With r²SCAN, we obtain for VN on Cd2SeTe(001) an interface energy of 1.01 J/m².